Relaxed structures from a DFT study of interstitial Ge at the 30° Shockley partial in Si (Fd-3m)

They can include metastable forms and reference structures, such as a clean host or a free molecule. Learned potentials proposed many of the starting structures, and made any amorphous part.

The defect in the perfect supercell (GeSi576, charge +1, net moment 1 μB), relaxed in r2SCAN:
577
Lattice="20.0042 -18.8602 0 20.0042 18.8602 0 0 0 15.3993" pbc="T T T"
Si 20.006 -16.503 0.003
Si 22.228 -15.719 0.003
Si 15.559 -13.357 0.003
Si 22.226 -13.362 0.003
Si 17.782 -12.573 0.003
Si 24.448 -12.578 0.003
Si 11.114 -10.213 0.002
Si 17.779 -10.216 0.002
Si 24.445 -10.221 0.004
Si 13.337 -9.428 0.002
Si 20.002 -9.432 0.003
Si 26.667 -9.437 0.006
Si 13.335 -7.072 0.002
Si 19.994 -7.075 0.004
Si 26.659 -7.08 0.011
Si 8.893 -6.286 0.002
Si 15.557 -6.287 0.002
Si 22.213 -6.287 0.009
Si 28.877 -6.29 0.026
Si 8.892 -3.929 0.002
Si 15.558 -3.93 0.002
Si 22.222 -3.93 0.002
Si 28.9 -3.933 0.013
Si 35.576 -3.933 0.012
Si 4.449 -3.143 0.002
Si 11.115 -3.144 0.002
Si 17.781 -3.145 0.002
Si 24.445 -3.142 0.005
Si 31.115 -3.125 0.026
Si 4.447 -0.787 0.002
Si 11.115 -0.787 0.002
Si 17.782 -0.789 0.001
Si 24.448 -0.784 0.002
Si 31.12 -0.771 0.011
Si 37.791 -0.785 0.004
Si 0.004 0 0.003
Si 6.67 -0.002 0.002
Si 13.338 -0.003 0.002
Si 20.004 -0.001 0.002
Si 26.669 0.004 0.005
Si 33.345 0.007 0.006
Si 6.669 2.355 0.003
Si 13.339 2.353 0.003
Si 20.006 2.356 0.001
Si 26.672 2.362 0.002
Si 33.343 2.364 0.004
Si 8.892 3.139 0.003
Si 15.562 3.137 0.002
Si 22.227 3.143 0.002
Si 35.566 3.147 0.003
Si 28.89 3.157 0.009
Si 8.892 5.496 0.004
Si 15.565 5.493 0.004
Si 22.23 5.5 0.001
Si 28.894 5.512 0.004
Si 11.117 6.277 0.005
Si 17.785 6.282 0.002
Si 24.451 6.288 0.002
Si 31.119 6.291 0.003
Si 11.121 8.633 0.012
Si 17.789 8.64 0.004
Si 24.453 8.645 0.002
Si 13.346 9.413 0.011
Si 20.01 9.428 0.002
Si 26.674 9.432 0.002
Si 13.374 11.761 0.048
Si 20.014 11.785 0.004
Si 26.675 11.789 0.001
Si 15.579 12.57 0.012
Si 22.235 12.573 0.003
Si 22.232 14.93 0.003
Si 17.792 15.717 0.006
Si 18.895 -15.717 1.927
Si 18.893 -13.36 1.927
Si 25.561 -13.362 1.928
Si 14.448 -12.572 1.927
Si 21.115 -12.575 1.927
Si 14.447 -10.215 1.927
Si 21.113 -10.218 1.927
Si 27.784 -10.221 1.928
Si 10.003 -9.428 1.927
Si 16.669 -9.43 1.927
Si 23.335 -9.433 1.928
Si 10.003 -7.071 1.927
Si 16.666 -7.073 1.928
Si 23.329 -7.076 1.929
Si 30.012 -7.079 1.934
Si 12.225 -6.286 1.927
Si 18.887 -6.288 1.929
Si 25.549 -6.287 1.931
Si 32.233 -6.29 1.929
Si 5.56 -3.929 1.927
Si 12.225 -3.929 1.927
Si 18.891 -3.931 1.927
Si 25.558 -3.93 1.927
Si 32.237 -3.932 1.934
Si 7.782 -3.144 1.927
Si 14.447 -3.145 1.927
Si 21.112 -3.143 1.927
Si 27.78 -3.141 1.93
Si 34.458 -3.141 1.93
Si 1.115 -0.786 1.928
Si 7.781 -0.787 1.927
Si 14.449 -0.788 1.927
Si 21.115 -0.786 1.926
Si 27.784 -0.783 1.927
Si 34.456 -0.784 1.928
Si 3.337 -0.001 1.927
Si 10.004 -0.003 1.927
Si 16.672 -0.005 1.926
Si 23.337 0.001 1.927
Si 30.003 0.011 1.931
Si 36.679 0.002 1.928
Si 3.336 2.356 1.927
Si 10.004 2.354 1.927
Si 16.674 2.351 1.926
Si 23.338 2.358 1.926
Si 30.006 2.367 1.929
Si 36.676 2.359 1.928
Si 5.558 3.141 1.927
Si 12.227 3.137 1.928
Si 18.895 3.14 1.926
Si 25.559 3.146 1.927
Si 32.23 3.148 1.928
Si 12.229 5.493 1.929
Si 18.897 5.497 1.926
Si 25.562 5.503 1.927
Si 32.23 5.505 1.927
Si 7.78 6.282 1.928
Si 14.454 6.273 1.93
Si 21.119 6.285 1.926
Si 27.782 6.293 1.929
Si 14.458 8.628 1.931
Si 21.121 8.642 1.926
Si 27.784 8.649 1.927
Si 10.002 9.424 1.93
Si 16.677 9.426 1.928
Si 23.342 9.43 1.926
Si 16.689 11.784 1.931
Si 23.346 11.787 1.926
Si 18.908 12.572 1.93
Si 25.566 12.575 1.926
Si 18.902 14.93 1.929
Si 21.123 15.717 1.928
Si 28.891 -6.287 3.85
Si 24.445 -3.142 3.85
Si 31.117 -3.14 3.85
Si 26.669 0.004 3.85
Si 15.568 5.487 3.85
Si 13.34 9.422 3.848
Si 13.346 11.781 3.839
Si 20.021 11.785 3.85
Si 15.567 12.573 3.848
Si 20.006 -16.503 3.852
Si 22.229 -15.718 3.852
Si 15.559 -13.358 3.852
Si 22.227 -13.361 3.852
Si 17.782 -12.574 3.852
Si 24.449 -12.576 3.852
Si 11.114 -10.214 3.852
Si 17.78 -10.217 3.852
Si 24.448 -10.219 3.852
Si 13.336 -9.429 3.852
Si 20.002 -9.431 3.852
Si 26.67 -9.433 3.851
Si 13.334 -7.072 3.852
Si 19.998 -7.074 3.852
Si 26.669 -7.076 3.85
Si 8.893 -6.286 3.852
Si 15.555 -6.287 3.852
Si 22.22 -6.287 3.852
Si 8.893 -3.929 3.852
Si 15.558 -3.93 3.852
Si 22.223 -3.93 3.851
Si 28.896 -3.93 3.851
Si 35.572 -3.93 3.852
Si 4.45 -3.143 3.852
Si 11.115 -3.144 3.852
Si 17.78 -3.145 3.851
Si 4.448 -0.786 3.852
Si 11.115 -0.788 3.852
Si 17.782 -0.789 3.851
Si 24.448 -0.785 3.851
Si 31.12 -0.782 3.85
Si 37.79 -0.785 3.852
Si 0.004 0 3.852
Si 6.671 -0.001 3.852
Si 13.338 -0.004 3.852
Si 20.003 -0.001 3.851
Si 33.342 0.004 3.851
Si 6.67 2.355 3.852
Si 13.339 2.352 3.852
Si 20.005 2.356 3.851
Si 26.672 2.361 3.851
Si 33.342 2.361 3.852
Si 8.892 3.14 3.852
Si 15.563 3.132 3.851
Si 22.227 3.143 3.851
Si 35.565 3.145 3.852
Si 28.893 3.151 3.852
Si 8.892 5.497 3.852
Si 22.229 5.5 3.851
Si 28.895 5.507 3.852
Si 11.116 6.28 3.852
Si 17.787 6.281 3.851
Si 24.451 6.288 3.851
Si 31.118 6.29 3.852
Si 11.117 8.637 3.851
Si 17.79 8.639 3.85
Si 24.453 8.645 3.851
Si 20.012 9.428 3.851
Si 26.673 9.434 3.851
Si 26.675 11.79 3.852
Si 22.239 12.574 3.852
Si 22.233 14.931 3.853
Si 17.789 15.718 3.852
Si 32.225 -6.284 5.744
Si 18.895 -15.717 5.777
Si 18.893 -13.36 5.776
Si 25.561 -13.362 5.776
Si 14.448 -12.572 5.776
Si 21.115 -12.575 5.776
Si 14.447 -10.215 5.776
Si 21.113 -10.218 5.776
Si 27.783 -10.221 5.774
Si 10.003 -9.428 5.776
Si 16.669 -9.43 5.776
Si 23.335 -9.432 5.775
Si 10.003 -7.071 5.777
Si 16.665 -7.073 5.775
Si 23.331 -7.075 5.774
Si 30.007 -7.082 5.767
Si 12.225 -6.286 5.777
Si 18.885 -6.288 5.774
Si 25.553 -6.286 5.771
Si 5.56 -3.929 5.777
Si 12.225 -3.929 5.777
Si 18.89 -3.931 5.776
Si 25.557 -3.929 5.774
Si 32.238 -3.927 5.767
Si 7.782 -3.144 5.777
Si 14.448 -3.145 5.777
Si 21.111 -3.143 5.774
Si 27.778 -3.139 5.77
Si 34.459 -3.14 5.774
Si 1.115 -0.786 5.777
Si 7.781 -0.787 5.777
Si 14.449 -0.788 5.777
Si 21.114 -0.786 5.776
Si 27.782 -0.782 5.774
Si 34.456 -0.783 5.774
Si 3.337 -0.001 5.777
Si 10.004 -0.002 5.777
Si 16.672 -0.005 5.777
Si 23.335 0.002 5.774
Si 30.003 0.008 5.771
Si 36.679 0.002 5.776
Si 3.335 2.356 5.777
Si 10.004 2.355 5.777
Si 16.674 2.351 5.777
Si 23.338 2.359 5.776
Si 30.006 2.365 5.775
Si 36.676 2.359 5.776
Si 5.558 3.141 5.777
Si 12.227 3.138 5.777
Si 18.895 3.14 5.776
Si 25.559 3.147 5.774
Si 32.23 3.147 5.775
Si 12.228 5.494 5.775
Si 18.898 5.497 5.776
Si 25.562 5.504 5.776
Si 32.23 5.504 5.776
Si 7.78 6.282 5.776
Si 14.454 6.27 5.771
Si 21.119 6.285 5.776
Si 27.782 6.295 5.774
Si 14.46 8.625 5.762
Si 21.122 8.642 5.776
Si 27.784 8.65 5.775
Si 10.001 9.423 5.774
Si 16.679 9.424 5.774
Si 23.343 9.43 5.777
Si 16.693 11.783 5.762
Si 23.347 11.787 5.777
Si 18.911 12.573 5.771
Si 25.567 12.575 5.777
Si 18.9 14.93 5.775
Si 21.122 15.717 5.777
Si 13.403 11.74 7.589
Si 20.006 -16.503 7.701
Si 22.228 -15.719 7.701
Si 15.559 -13.357 7.701
Si 22.226 -13.362 7.701
Si 17.782 -12.574 7.701
Si 24.449 -12.578 7.701
Si 11.114 -10.212 7.701
Si 17.779 -10.217 7.701
Si 24.445 -10.221 7.7
Si 13.337 -9.428 7.701
Si 20.001 -9.432 7.7
Si 26.668 -9.437 7.698
Si 13.335 -7.071 7.702
Si 19.993 -7.075 7.698
Si 26.659 -7.081 7.694
Si 8.893 -6.286 7.702
Si 15.557 -6.287 7.701
Si 22.211 -6.287 7.693
Si 28.876 -6.279 7.674
Si 8.893 -3.929 7.702
Si 15.558 -3.93 7.702
Si 22.22 -3.93 7.699
Si 28.891 -3.926 7.694
Si 35.572 -3.929 7.694
Si 4.449 -3.143 7.702
Si 11.115 -3.144 7.702
Si 17.781 -3.145 7.701
Si 24.442 -3.141 7.694
Si 31.104 -3.128 7.674
Si 4.448 -0.786 7.702
Si 11.115 -0.787 7.702
Si 17.782 -0.789 7.702
Si 24.446 -0.783 7.699
Si 31.121 -0.771 7.694
Si 37.79 -0.785 7.701
Si 0.004 0 7.702
Si 6.67 -0.002 7.702
Si 13.338 -0.003 7.702
Si 20.004 -0.001 7.701
Si 26.667 0.007 7.695
Si 33.345 0.006 7.698
Si 6.669 2.355 7.701
Si 13.338 2.354 7.702
Si 20.006 2.356 7.701
Si 26.671 2.364 7.699
Si 33.343 2.364 7.7
Si 8.892 3.139 7.702
Si 15.562 3.136 7.7
Si 22.227 3.143 7.701
Si 35.566 3.146 7.701
Si 28.89 3.159 7.693
Si 8.891 5.497 7.701
Si 15.566 5.491 7.698
Si 22.229 5.5 7.701
Si 28.894 5.513 7.698
Si 11.116 6.278 7.702
Si 17.786 6.282 7.701
Si 24.451 6.288 7.701
Si 31.118 6.291 7.7
Si 11.116 8.635 7.694
Si 17.79 8.639 7.699
Si 24.453 8.645 7.702
Si 13.348 9.391 7.69
Si 20.011 9.428 7.7
Si 26.674 9.433 7.702
Si 20.016 11.785 7.698
Si 26.675 11.789 7.702
Si 15.6 12.576 7.69
Si 22.236 12.573 7.701
Si 22.231 14.93 7.702
Si 17.791 15.718 7.702
Si 32.34 -6.366 9.538
Si 18.895 -15.717 9.626
Si 18.892 -13.36 9.626
Si 25.559 -13.364 9.626
Si 14.449 -12.57 9.626
Si 21.114 -12.577 9.626
Si 14.448 -10.213 9.626
Si 21.11 -10.219 9.625
Si 27.776 -10.224 9.623
Si 10.003 -9.428 9.626
Si 16.67 -9.429 9.626
Si 23.332 -9.435 9.623
Si 10.003 -7.071 9.627
Si 16.667 -7.073 9.626
Si 23.311 -7.078 9.617
Si 29.98 -7.092 9.581
Si 12.225 -6.286 9.627
Si 18.889 -6.287 9.626
Si 25.525 -6.283 9.599
Si 5.559 -3.929 9.627
Si 12.226 -3.929 9.627
Si 18.891 -3.931 9.626
Si 25.544 -3.926 9.624
Si 32.238 -3.898 9.581
Si 7.782 -3.144 9.627
Si 14.448 -3.145 9.626
Si 21.113 -3.143 9.625
Si 27.763 -3.129 9.599
Si 34.484 -3.137 9.633
Si 1.114 -0.787 9.626
Si 7.781 -0.787 9.627
Si 14.449 -0.788 9.627
Si 21.114 -0.786 9.626
Si 27.775 -0.771 9.624
Si 34.456 -0.776 9.623
Si 3.337 -0.001 9.626
Si 10.004 -0.002 9.627
Si 16.671 -0.003 9.626
Si 23.336 0.002 9.625
Si 29.991 0.033 9.599
Si 36.682 0.003 9.627
Si 3.334 2.355 9.626
Si 10.003 2.355 9.627
Si 16.673 2.354 9.626
Si 23.338 2.359 9.626
Si 30.002 2.385 9.617
Si 36.677 2.361 9.626
Si 5.558 3.139 9.626
Si 12.226 3.138 9.627
Si 18.894 3.141 9.626
Si 25.56 3.146 9.625
Si 32.231 3.152 9.623
Si 12.228 5.496 9.627
Si 18.897 5.498 9.626
Si 25.562 5.503 9.626
Si 32.23 5.508 9.625
Si 7.779 6.278 9.627
Si 14.454 6.273 9.623
Si 21.118 6.285 9.626
Si 27.783 6.291 9.626
Si 14.461 8.628 9.621
Si 21.12 8.643 9.626
Si 27.785 8.648 9.626
Si 10.006 9.397 9.633
Si 16.68 9.423 9.625
Si 23.342 9.43 9.626
Si 16.69 11.78 9.621
Si 23.343 11.787 9.627
Si 18.908 12.572 9.623
Si 25.564 12.574 9.627
Si 18.899 14.929 9.627
Si 21.121 15.717 9.627
Si 30.869 -5.325 11.123
Si 26.536 -7.119 11.546
Si 28.851 -3.898 11.533
Si 31.116 -0.642 11.546
Si 13.396 11.745 11.525
Si 20.004 -16.505 11.552
Si 22.226 -15.722 11.551
Si 22.22 -13.367 11.551
Si 15.563 -13.35 11.551
Si 17.785 -12.57 11.551
Si 24.442 -12.588 11.552
Si 11.114 -10.213 11.551
Si 17.781 -10.214 11.551
Si 24.43 -10.233 11.55
Si 26.656 -9.468 11.552
Si 13.337 -9.429 11.551
Si 20.004 -9.43 11.551
Si 13.336 -7.072 11.551
Si 19.998 -7.074 11.551
Si 28.759 -6.366 11.601
Si 8.893 -6.286 11.551
Si 15.558 -6.287 11.551
Si 22.218 -6.286 11.55
Si 8.893 -3.929 11.552
Si 15.559 -3.93 11.551
Si 22.221 -3.929 11.551
Si 35.576 -3.934 11.562
Si 4.449 -3.144 11.552
Si 11.115 -3.144 11.552
Si 17.781 -3.145 11.551
Si 24.442 -3.14 11.551
Si 31.147 -2.989 11.601
Si 4.447 -0.787 11.552
Si 11.115 -0.787 11.552
Si 17.782 -0.788 11.551
Si 24.446 -0.783 11.551
Si 37.789 -0.786 11.553
Si 0.003 -0.001 11.552
Si 6.67 -0.002 11.552
Si 13.338 -0.003 11.551
Si 20.004 -0.001 11.551
Si 26.667 0.006 11.551
Si 33.37 0.028 11.552
Si 6.669 2.355 11.552
Si 13.338 2.354 11.552
Si 20.005 2.356 11.551
Si 26.671 2.364 11.551
Si 33.35 2.382 11.55
Si 8.892 3.139 11.552
Si 15.561 3.138 11.551
Si 22.227 3.143 11.551
Si 28.892 3.152 11.55
Si 35.574 3.155 11.552
Si 8.891 5.496 11.553
Si 15.564 5.495 11.552
Si 22.229 5.501 11.551
Si 28.895 5.509 11.551
Si 11.116 6.276 11.553
Si 17.785 6.283 11.551
Si 24.451 6.288 11.551
Si 31.119 6.29 11.551
Si 11.122 8.633 11.562
Si 17.788 8.64 11.552
Si 24.452 8.645 11.551
Si 13.352 9.397 11.551
Si 20.01 9.428 11.551
Si 26.674 9.432 11.551
Si 20.012 11.785 11.552
Si 26.675 11.789 11.551
Si 15.595 12.569 11.55
Si 22.233 12.573 11.552
Si 22.231 14.93 11.552
Si 17.792 15.717 11.553
Si 18.897 -15.714 13.477
Si 18.893 -13.358 13.477
Si 25.556 -13.367 13.477
Si 14.449 -12.57 13.477
Si 21.115 -12.575 13.477
Si 14.448 -10.213 13.476
Si 21.111 -10.218 13.477
Si 27.774 -10.231 13.482
Si 10.003 -9.428 13.476
Si 16.67 -9.43 13.476
Si 23.333 -9.434 13.479
Si 10.003 -7.071 13.476
Si 16.667 -7.073 13.476
Si 23.314 -7.076 13.482
Si 29.958 -7.114 13.509
Si 12.225 -6.286 13.476
Si 18.889 -6.287 13.477
Si 25.529 -6.284 13.501
Ge 32.235 -6.291 13.478
Si 5.559 -3.929 13.476
Si 12.226 -3.929 13.476
Si 18.891 -3.931 13.476
Si 25.55 -3.928 13.476
Si 32.252 -3.87 13.509
Si 7.782 -3.144 13.476
Si 14.448 -3.145 13.476
Si 21.112 -3.143 13.477
Si 27.773 -3.136 13.504
Si 34.48 -3.127 13.487
Si 1.114 -0.787 13.477
Si 7.781 -0.787 13.476
Si 14.449 -0.788 13.476
Si 21.114 -0.786 13.476
Si 27.779 -0.775 13.476
Si 34.462 -0.772 13.482
Si 3.336 -0.002 13.477
Si 10.004 -0.002 13.476
Si 16.671 -0.003 13.476
Si 23.336 0.001 13.477
Si 29.993 0.029 13.501
Si 36.685 0.008 13.478
Si 3.333 2.354 13.477
Si 10.004 2.355 13.477
Si 16.673 2.354 13.476
Si 23.338 2.359 13.476
Si 30.002 2.382 13.482
Si 36.679 2.365 13.477
Si 5.556 3.137 13.477
Si 12.227 3.138 13.477
Si 18.894 3.141 13.476
Si 25.56 3.146 13.477
Si 32.231 3.151 13.479
Si 12.229 5.495 13.479
Si 18.896 5.498 13.476
Si 25.562 5.504 13.476
Si 32.23 5.507 13.477
Si 7.775 6.274 13.478
Si 14.453 6.276 13.479
Si 21.118 6.286 13.476
Si 27.783 6.292 13.476
Si 14.458 8.632 13.485
Si 21.12 8.643 13.476
Si 27.785 8.648 13.476
Si 9.996 9.398 13.487
Si 16.678 9.425 13.478
Si 23.342 9.43 13.476
Si 16.685 11.781 13.485
Si 23.343 11.787 13.476
Si 18.904 12.572 13.479
Si 25.564 12.574 13.476
Si 18.9 14.929 13.479
Si 21.121 15.716 13.477
